Computed values

When Ni2GeSe4 in Fd-3m is calculated with HSE (remark: doubtful: the run may have ended in a false, metastable or unconverged electronic or spin state), the ΔEf is -0.21 eV/atom.